| Compound | Symmetry | Method | Result |
|---|---|---|---|
| C₆H₁₈CoHgN₄S₅Sb₂ | P1̄ | r2SCAN+rVV10 | electron effective mass along an axis tilted 9 degrees from [11̄0] 20 m₀; electron effective mass along an axis tilted 11 degrees from [110] 44 m₀ |
| C14H18O3 | P1 | r2SCAN+rVV10 | effective mass of electrons at an angle of 4° to the normal of the (100) plane 4.0 m₀; electron effective mass at 10° from the b axis 8.0 m₀; electron effective mass along a direction 7° from [001] 24 m₀ |
| ZnFeAs₂O₇ | P2₁/c | r2SCAN+U | effective mass of electrons at an angle of 8° to the normal of the ab plane 0.35 m₀; conduction-band effective mass at 8° from the a axis 0.36 m₀; me*[010] 0.39 m₀ |
| NaBr·2H2O | P21/c | r2SCAN+rVV10 | me*[010] 0.42 m₀; effective mass of electrons at an angle of 12° to the normal of the ab plane 0.43 m₀; conduction-band effective mass at 12° from the a axis 0.45 m₀ |